Computed values

BiGa2Se4 (space group P4/nnc) by r²SCAN+rVV10 → shear elastic modulus 20.6 GPa, Young's modulus 48.8 GPa, transverse contraction ratio 0.19, crystal density 5.85 g cm⁻³, bulk modulus (K) 24.9 GPa, universal anisotropy factor A_U 0.47
PdAu2F8 (palladium gold fluoride) (space group P21/c, monoclinic) by DFT-r2SCAN → shear elastic modulus 14.7 GPa, Young's modulus 37.7 GPa, transverse contraction ratio 0.28, crystal density 6.86 g cm⁻³, bulk modulus (K) 23.5 GPa, universal anisotropy factor A_U 2.0
ZrTa3C4 (zirconium tantalum carbide) (space group I4/mmm, tetragonal) by DFT-r2SCAN → shear elastic modulus 220 GPa, Young's modulus 535 GPa, transverse contraction ratio 0.21, crystal density 12.3 g cm⁻³, bulk modulus (K) 312 GPa, universal anisotropy factor A_U 0.18
Tb-Pd-Pb compound Tb2Pd2Pb (space group P4/mbm, tetragonal) by DFT-r2SCAN → shear elastic modulus 32.5 GPa, Young's modulus 87.0 GPa, transverse contraction ratio 0.34, crystal density 10.9 g cm⁻³, bulk modulus (K) 91.1 GPa, universal anisotropy factor A_U 0.05
ErMnGe (erbium manganese germanide) (space group Pnma, orthorhombic) by DFT-r2SCAN → shear elastic modulus 55.8 GPa, Young's modulus 138 GPa, transverse contraction ratio 0.23, crystal density 8.46 g cm⁻³, bulk modulus (K) 85.0 GPa, universal anisotropy factor A_U 0.52
La2AgAu3Zn4 (space group P-4m2) by DFT-r2SCAN → shear elastic modulus 12.7 GPa, Young's modulus 36.4 GPa, transverse contraction ratio 0.43, crystal density 9.93 g cm⁻³, bulk modulus (K) 89.8 GPa, universal anisotropy factor A_U 3.2
ZnVO3 (space group Cmcm) by r²SCAN+U → shear elastic modulus 29.9 GPa, Young's modulus 83.4 GPa, transverse contraction ratio 0.40, crystal density 3.92 g cm⁻³, bulk modulus (K) 133 GPa, universal anisotropy factor A_U 3.6
Y-Pt-Sn compound Y2Pt6Sn (space group C2/m, monoclinic) by DFT-r2SCAN → shear elastic modulus 48.4 GPa, Young's modulus 132 GPa, transverse contraction ratio 0.36, crystal density 14.3 g cm⁻³, bulk modulus (K) 161 GPa, universal anisotropy factor A_U 0.92
Ba-Mg-Al-Sn compound Ba2Mg3AlSn4 (space group P-4m2, tetragonal) by DFT-r2SCAN → shear elastic modulus 22.3 GPa, Young's modulus 56.8 GPa, transverse contraction ratio 0.28, crystal density 4.91 g cm⁻³, bulk modulus (K) 42.1 GPa, universal anisotropy factor A_U 0.64
HfTi3C2S2 (space group P3m1, trigonal) by DFT-r2SCAN → shear elastic modulus 140 GPa, Young's modulus 335 GPa, transverse contraction ratio 0.20, crystal density 6.51 g cm⁻³, bulk modulus (K) 184 GPa, universal anisotropy factor A_U 0.06
Zr2CoP (space group P21/m) by DFT-r2SCAN → shear elastic modulus 86.8 GPa, Young's modulus 218 GPa, transverse contraction ratio 0.26, crystal density 6.77 g cm⁻³, bulk modulus (K) 149 GPa, universal anisotropy factor A_U 0.22
Pd6Zn2P (palladium zinc phosphide) (space group P-62m, hexagonal) by DFT-r2SCAN → shear elastic modulus 25.7 GPa, Young's modulus 73.1 GPa, transverse contraction ratio 0.42, crystal density 10.2 g cm⁻³, bulk modulus (K) 151 GPa, universal anisotropy factor A_U 18
Fe4NiGe2 (space group R-3m) by DFT-r2SCAN → shear elastic modulus 60.6 GPa, Young's modulus 161 GPa, transverse contraction ratio 0.32, crystal density 8.32 g cm⁻³, bulk modulus (K) 150 GPa, universal anisotropy factor A_U 0.63
Ba-Zn-Ga compound Ba2Zn2Ga3 (space group C2/m, monoclinic) by DFT-r2SCAN → shear elastic modulus 19.1 GPa, Young's modulus 48.8 GPa, transverse contraction ratio 0.28, crystal density 5.44 g cm⁻³, bulk modulus (K) 36.0 GPa, universal anisotropy factor A_U 1.1
Y-Zn-Al compound YZnAl3 (space group I4mm, tetragonal) by DFT-r2SCAN → shear elastic modulus 47.5 GPa, Young's modulus 120 GPa, transverse contraction ratio 0.26, crystal density 4.16 g cm⁻³, bulk modulus (K) 83.9 GPa, universal anisotropy factor A_U 0.15
Ni-Ru-Zn compound Ni2RuZn (space group P4/mmm, tetragonal) by DFT-r2SCAN → shear elastic modulus 96.0 GPa, Young's modulus 249 GPa, transverse contraction ratio 0.30, crystal density 9.93 g cm⁻³, bulk modulus (K) 206 GPa, universal anisotropy factor A_U 1.1